Calculated properties

rhombohedral Sc2F3Br3 in R3, isolated sheet, 2 monolayers by PBE0+D3(BJ) => calculated E_gap 4.33 eV
monoclinic Fe4Co in C2/m, (100) surface, thickness t = 10.4 Å by r²SCAN (remark: doubtful: it includes the strain energy of another functional's geometry) => surface energy per unit area 3.44 J/m^2
hexagonal WSeTe in P63mc, isolated sheet, 3 monolayers by r2SCAN+rVV10 (remark: doubtful) => ionization potential 3.45 eV
tetragonal LaOCl, (100) surface, thickness t = 12.4 Å by GGA-PBE => EA 1.67 eV
HfSiC2 in R3m, (11-20) surface, 9.9 Å film by HSE06@PBE => calculated E_gap 1.50 eV
SnPtS4, sheet by GLLB-SC => direction-averaged hole mass m_h (harmonic mean) 0.509 m_e
rhombohedral GeTe, (11-20) surface, thickness t = 10.6 Å by GGA-PBE => ionization potential 4.84 eV
monoclinic ZrSnS2Se2 in P2/m, Se-site P, 1 of 8 replaced by r2SCAN+D3(BJ) (remark: doubtful) => N(E) within ~0.4 eV of E_F 0.195 states/eV per atom